DFT results

According to r²SCAN+rVV10, TiSi(001) [Pnma]/MgO₂H₂(0001) [P3̄m1] has a shortest distance across of 2.14 Å and an interface dipole of 2.98 eV.
According to r²SCAN+rVV10, ZrAl₃(001) [I4/mmm]/BeSe(110) [F4̄3m] has a shortest distance across of 2.56 Å and an interface dipole of -0.110 eV.
According to r²SCAN+rVV10, Pt(110) [Fm3̄m]/V₂MoO₈(010) [Cmm2] has a shortest distance across of 2.03 Å and an interface dipole of -0.665 eV.
At the r²SCAN+rVV10 level, Co₂MnSi(111) [Fm3̄m]/C(111) [Fd3̄m] shows a shortest distance across of 1.86 Å.